{"compound": "Ta₂O₅(010) surface", "space_group": "Pmmn", "system": "13.1 Å thin film", "method": "MACE-MPA-0 (machine-learned potential)", "remark": "doubtful", "γ_surf [J/m²]": 0.69}
{"compound": "TiBiScRuO₆", "space_group": "R3", "method": "GGA-PBE", "remark": "doubtful", "harmonic average of the effective mass of holes over crystal directions [m_e]": 4.913}